Calculated properties

tetragonal dizirconium silicide in No. 140, stoichiometric crystal by PBEsol + transition-state theory with r2SCAN vibrations (remark: the same calculation in r2SCAN missed its lab check on diffusion in compounds; a lower path may exist) → E_a of Zr net-transport diffusivity (not tracer) at 300 °C, ⊥ c 5.52 eV, log10[D_Zr (cm² s⁻¹)] for net mass transport, not tracer diffusion, at 100 °C, ⊥ c -74.6, log10[D_Zr (cm² s⁻¹)] for net mass transport, not tracer diffusion, at 300 °C, ⊥ c -48.6, log10[D_Zr (cm² s⁻¹)] for net mass transport, not tracer diffusion, at 400 °C, ⊥ c -41.4
orthorhombic AlZr in No. 63, stoichiometric crystal by PBEsol + transition-state theory with r2SCAN vibrations (remark: the same calculation in r2SCAN missed its lab check on diffusion in compounds; a lower path may exist) → diffusion activation energy Q of Zr along [100] for net transport, not tracer diffusion, at 300 °C 4.40 eV, log₁₀(D_a / cm² s⁻¹) for net Zr transport at 100 °C (non-tracer) -59.8, log₁₀(D_a / cm² s⁻¹) for net Zr transport at 300 °C (non-tracer) -39.1, log₁₀(D_a / cm² s⁻¹) for net Zr transport at 400 °C (non-tracer) -33.3
tetragonal zirconium trialuminide in No. 139, stoichiometric crystal, D023 structure by r2SCAN + transition-state theory with r2SCAN vibrations (remark: this method missed its lab check on diffusion in compounds; a lower path may exist) → E_a of Zr net-transport diffusivity (not tracer) at 300 °C, ⊥ c 4.41 eV, log10[D_Zr (cm² s⁻¹)] for net mass transport, not tracer diffusion, at 100 °C, ⊥ c -60.5, log10[D_Zr (cm² s⁻¹)] for net mass transport, not tracer diffusion, at 300 °C, ⊥ c -39.7, log10[D_Zr (cm² s⁻¹)] for net mass transport, not tracer diffusion, at 400 °C, ⊥ c -33.9, D_0,⟂c(Zr), net-transport diffusion coefficient, not tracer 0.1 cm²/s, activation volume for net-transport (non-tracer) diffusion of Zr in the basal plane 1.56 atomic volumes
orthorhombic zirconium disilicide in No. 63, 0.2 at.% excess Si by RPBE + transition-state theory with r2SCAN vibrations (remark: the same calculation in r2SCAN missed its lab check on diffusion in compounds; a lower path may exist) → local Arrhenius slope −k_B ∂ln D/∂(1/T) at 300 °C for net-transport, non-tracer D of Zr along c 3.81 eV, log10 of the mass-transport (non-tracer) diffusion coefficient of Zr along the c axis in cm²/s at 100 °C -52.2, log10 of the mass-transport (non-tracer) diffusion coefficient of Zr along the c axis in cm²/s at 300 °C -34.2, log10 of the mass-transport (non-tracer) diffusion coefficient of Zr along the c axis in cm²/s at 400 °C -29.3
cubic AlZr3 in No. 221, 0.2 at.% excess Zr by PBEsol + transition-state theory with r2SCAN vibrations (remark: the same calculation in r2SCAN missed its lab check on diffusion in compounds; leaves out a mechanism that could be faster; a lower path may exist) → Arrhenius activation energy of the Zr net-transport diffusion coefficient (not the tracer one) at 300 °C 3.41 eV, log10 D_Zr (cm²/s) at 100 °C, net transport, not tracer -45.7, log10 D_Zr (cm²/s) at 300 °C, net transport, not tracer -29.7, log10 D_Zr (cm²/s) at 400 °C, net transport, not tracer -25.2
ZrSi in Cmcm, 0.2 at.% excess Si by r2SCAN + transition-state theory with r2SCAN vibrations (remark: this method missed its lab check on diffusion in compounds; a lower path may exist) → local Arrhenius slope at 300 °C, as an activation energy, of the net-transport (not tracer) diffusivity of Zr in the b direction 3.66 eV, log10 of the mass-transport (non-tracer) diffusion coefficient of Zr along the b axis in cm²/s at 100 °C -54.1, log10 of the mass-transport (non-tracer) diffusion coefficient of Zr along the b axis in cm²/s at 300 °C -36.8, log10 of the mass-transport (non-tracer) diffusion coefficient of Zr along the b axis in cm²/s at 400 °C -32.1, pre-exponential factor of the net-transport (non-tracer) diffusion coefficient of Zr along the b axis 2e-05 cm²/s, b-axis diffusion activation volume of Zr for net transport, not tracer diffusion 1.28 atomic volumes